At the LDA level, Sc₄Te₃Se (Pm3̄m) (remark: doubtful: it includes the strain energy of another functional's geometry) shows a mixing enthalpy with respect to Fm3̄m ScSe and Fm3̄m ScTe of 45.21 meV atom⁻¹.